Calculated properties

Crystal & Space group & Theory & Result \\
\hline
AgAuF4 & Fddd, orthorhombic & r2SCAN with spin–orbit coupling & valence spin splitting 0.00 meV; valence spin splitting coefficient α 0.00 eV Å; conduction spin splitting 0.00 meV; conduction spin splitting coefficient α 0.00 eV Å \\
La2CuAu & Amm2, orthorhombic & r²SCAN & mean Bader basin volume (La) 25.1 Å³; mean Bader basin volume (Cu) 24.9 Å³; mean Bader basin volume (Au) 31.3 Å³ \\